intermetallic RuAgSn4 in Fmmm, As substitutional on Sn (As_Sn), 1 in 16 by r2SCAN+SOC -> density of electronic states g(E) within roughly 0.4 eV on either side of the Fermi level 0.330 states/eV per atom
zirconium niobium aluminum carbide Zr3NbAl2C2 in P3m1, neutral Al vacancy defect (Vac_Al) (next to 6 Al, 3 Nb and 3 Zr), 32-atom cell by HSE -> density of electronic states g(E) within roughly 0.4 eV on either side of the Fermi level 0.355 states/eV per atom
In3AlScYTe6 in C2 by mBEEF -> density of electronic states g(E) within roughly 0.4 eV on either side of the Fermi level 0.176 states/eV per atom, energy relative to the composition-weighted average of YSc2In3Te6 and YAl2In3Te6 in their C2/m forms 6.599 meV per atom
Zn3SSeTe in Imm2 by Stillinger-Weber (force field) -> mean atomic volume 23.8 Å3/atom